DFT results

With DFT (r2SCAN), we obtain for ScNb$_{3}$C$_{2}$P$_{2}$ (P3m1) a cell length a of 3.304 Å, a c lattice constant of 11.83 Å, a mass per unit volume of 6.082 g cm⁻³, an average nearest-neighbor distance of 2.326 Å, a shortest bond length from Nb to its first coordination sphere of 2.231 Å and a longest Nb–neighbour distance in the first coordination sphere of 2.254 Å. Calculations on CrAsSe$_{4}$ (C2/m) (spins parallel) with rev-vdW-DF2 yield a cell length a of 12.59 Å, a b of 3.617 Å, a c lattice constant of 6.471 Å, a mass per unit volume of 5.779 g cm⁻³ and an average nearest-neighbor distance of 2.501 Å.